Simulation summary

compound  space group  method  lattice constant a [Å]  lattice constant b [Å]  lattice constant c [Å]  density [g/cm³]  mean distance to the nearest neighbour [Å]  β of the conventional cell [°]  measured
monoclinic BiSI (bismuth sulfoiodide)  C2/m  r2SCAN+D3(BJ)  12.67  4.133  8.887  6.454  2.814  125.6  BiSI (paraelectric phase I, Pnma): density = 6.6 g/cm³